rock-salt silver chloride (space group Fm$\bar{3}$m) / GGA-PBE / formation enthalpy: -0.46 eV atom⁻¹; vs expt.: formation enthalpy = -30.36 kcal/mol (298.15 K)
Zr$_4$TaC$_5$ (space group I4/mmm) / rev-vdW-DF2 (remark: doubtful: it includes the strain energy of another functional's geometry) / formation enthalpy: -0.95 eV atom⁻¹
Ga$_3$AlP$_3$Sb (space group Pmm2) / GGA-PBEsol / formation enthalpy: -0.33 eV atom⁻¹
ordered W$_{0.5}$Mo$_{0.5}$O$_2$, two-dimensional crystal / revPBE / formation enthalpy: -1.81 eV atom⁻¹